Formula	Space group	Method	Result
orthorhombic Fe$_{6}$RhPd	Cmmm	r2SCAN meta-GGA	nearest neighbours (Fe–Rh) 2.53 Å; nearest neighbours (Fe–Fe) 2.54 Å; nearest neighbours (Fe–Pd) 2.55 Å
tetragonal Ca$_{2}$Pd$_{5}$Zn$_{2}$Sb	P4/mbm	r2SCAN meta-GGA	nearest neighbours (Pd–Zn) 2.50 Å; nearest neighbours (Ca–Zn) 2.82 Å; nearest neighbours (Pd–Sb) 2.85 Å